Crystal & Symmetry & Case & Theory & Remark & Result & experiment \\
\hline
intermetallic YPt2Ga3 & P6/mmm & - & PBEsol & - & min. optical phonon freq. at Γ (imag. as negative) -30.59 cm-1 & - \\
Hf2SnS4Se2 & P3m1 & - & HISS & - & theoretical energy band gap 1.61 eV & - \\
scandium gold oxide (ScAuO2) & R-3m & - & PBEsol & - & εs 15.0 & - \\
tin germanide (SnGe) & P-3m1 & at a pressure of 1 GPa & MACE-MPA-0 (machine-learned potential) & without LO-TO splitting & highest phonon wavenumber at q = 0 (without LO–TO splitting) 225 cm-1 & - \\
strontium ruthenium gallium oxide (Sr2RuGaO6) & Fm-3m & - & HSE12s & not the ground state & harmonic average of the effective mass of holes over crystal directions 1.849 m₀; maximum site-projected spin moment 1.882 Bohr magnetons & - \\
In3GaSe3S & Cm & at a pressure of 4 GPa & r2SCAN+D3(BJ) & - & average volume per atom 24.9 Å3/atom & - \\
A15 Cr3Ge & - & -4.5% biaxial strain parallel to (111) & HSE06 & - & theoretical energy band gap 0.00 eV & unstrained Cr3Ge (A15, Pm-3n): band gap = 0 eV (a metal, no gap) \\
Mg3GeN3 & R-3 & - & r²SCAN & - & harmonic average of the effective mass of holes over crystal directions 1.172 m₀ & - \\
Sc2GeSe & R-3m & +2.25% shear deformation between [0001] and [1-100] & OFR2 & - & N(E) within ~0.2 eV of EF 0.183 states/eV per atom; mean carrier speed at the Fermi energy 5.421 10⁵ m/s; E_strained − E_unstrained 2.061 meV per atom; shear stress τ 1.526 GPa & - \\
intermetallic Ti8ZnCd & Cmmm & - & r²SCAN & - & N(E) within ~0.4 eV of EF 1.153 states/eV per atom; largest normal-mode wavenumber at the simulation cell's Brillouin-zone center 273.7 cm-1; mixing enthalpy with respect to I4/mmm Ti4Zn and I4/mmm Ti4Cd 16.23 meV per atom & - \\
intermetallic BaMgAg & P4/nmm & - & HISS & without LO-TO splitting & highest phonon wavenumber at q = 0 (without LO–TO splitting) 189 cm-1 & - \\
Cd2MgSTe2 & P3m1 & - & MS-PBEl & - & theoretical minimum direct band gap 0.849 eV & - \\